monoclinic HfO2 (P21/c), Tc on Hf's site, charge +1, spin 1, about C1 symmetry, nucleus: O with 1 Tc at 2.06 Å and 3 Hf at 2.17 to 2.28 Å, 2.06 Å from the atom with the most spin by r2SCAN on HSE06 geometries (remark: in a test radical the isotropic part was over 25% off the all-electron value) => ¹⁷O isotropic hyperfine coupling constant -3.87 MHz, axial component of the ¹⁷O hyperfine tensor, (A∥ − A_iso)/2 -3.14 MHz
α-Al2O3 (R-3c), C on O's site next to Zn on Al's site, charge +2, spin 1/2, about C1 symmetry, nucleus: O with 1 C at 1.41 Å and 2 Al at 1.88 to 1.98 Å, 1.41 Å from the atom with the most spin by DD-PBE0 on HSE06 geometries => ¹⁷O isotropic hyperfine coupling constant -11.5 MHz, axial component of the ¹⁷O hyperfine tensor, (A∥ − A_iso)/2 -15.5 MHz, oxygen-17 quadrupole coupling constant (QCC) -8.03 MHz, atomic spin population (Voronoi partitioning) 0.079 electrons